Formula & Space group & Theory & Result \\
\hline
scandium hafnium aluminum nitride (Sc$_{4}$Hf$_{2}$Al$_{3}$N$_{3}$) & C2/c & DFT (r2SCAN) & resistivity × MFP, worst axis 60.9 ×10⁻¹⁶ Ω m² \\
sodium barium copper hydride (NaBa$_{2}$CuH$_{6}$) & Fm$\bar{3}$m & r²SCAN + SOC & VB spin splitting 0.00 meV; linear spin-splitting coefficient for holes 0.00 eV Å; energy separation of the spin-split conduction bands 0.00 meV; spin-splitting strength α in the conduction band 0.00 eV Å \\
FePtAl$_{2}$ intermetallic & P4/mmm & DFT (r2SCAN) & distance between the nearest iron and aluminum atoms 2.62 angstrom; distance between the nearest platinum and aluminum atoms 2.62 angstrom \\
C10H8N6 & P21 & r²SCAN+rVV10 & band gap pressure coefficient -117 meV/GPa; calculated slope of E$_{g}$ versus the natural logarithm of volume 1.78 eV; calculated derivative of the smallest direct gap with respect to ln V 1.14 eV; B 15.2 GPa \\